Y3Ni2Zn in P4/mmm, H_i× center, 24-atom simulation cell, with respect to the elemental phases by PBEsol → E_form -0.59 eV
CsNaZnS2 in C2/c by PBEsol → mean atomic volume 25.8 Å^3/atom
VCr in Cmmm, (010) surface, 10.4 Å film by mBEEF → electron work function 4.91 eV
lithia (Li2O), thin (311)-oriented layer, slab thickness of about 14 Å by TM (remark: doubtful) → CBM depth below vacuum 3.38 eV
Ba5Sr4Mg (110) in P4/mmm, thickness t = 9.2 Å by LDA (remark: doubtful) → DOS within ~0.2 eV of E_F 1.012 states/eV per atom
ZrCuAl in P31m, neutral Cu-on-Al antisite, 27-atom cell by r²SCAN+rVV10 → DOS within ~0.4 eV of E_F 0.504 states/eV per atom
Cr5Ir in P4/mmm, Fe_Ir center, 1 out of 4 by PBEsol → DOS within ~0.4 eV of E_F 1.059 states/eV per atom, electron spin polarization in an energy window around E_F 3.44 %, cell spin magnetic moment 0.579 Bohr magnetons, highest spin moment of any atom 1.977 Bohr magnetons
TiMoGe4 in C2/m, Va_Ge× center (next to 5 Ge, 3 Mo and 2 Ti), simulation box of 36 atoms by LDA → DOS within ~0.4 eV of E_F 0.517 states/eV per atom
Hf3Si3N8 in C2, Va_N× center (site 4 of 4), simulation box of 28 atoms by LAK → cell spin magnetic moment 1 Bohr magnetons, highest spin moment of any atom 0.357 Bohr magnetons
K2LiAlH6 in Fm-3m, Zn substituting for Li, 1 in 4 by r²SCAN → unit-cell parameter a 7.787 Å, average of the 6 shortest interatomic distances from the doping site 2.079 Å, relative variation of the volume per atom 0.920 %
Ca2AgCu2 in C2/c, (010) surface, 11.1 Å film by AM05 → electron work function 2.40 eV
MgTaRh2 in P4/mmm, W_Ta center, 1 out of 8 by PBEsol → unit-cell parameter a 3.004 Å, unit-cell parameter c 6.724 Å, average of the 8 shortest interatomic distances from the doping site 2.749 Å, relative variation of the volume per atom -1.038 %
YRuAl11 in C2/m, Sr_Y center, 1 out of 4 by SOGGA (remark: doubtful: it includes the strain energy of another functional's geometry) → ΔE_sub 0.63 eV
Zr2GaC in R3m, Ge_Ga center, 1 out of 7 by PET-OMat-S (machine-learned potential) → ΔE_sub -0.48 eV
Pd2CuAl4 in P4/mmm, Sn substituting for Al, 1 in 16 by HSE06 → DOS within ~0.4 eV of E_F 0.245 states/eV per atom
WMo9 (110) in P4/mmm, thickness t = 8.9 Å by HSE06 → electron work function 4.68 eV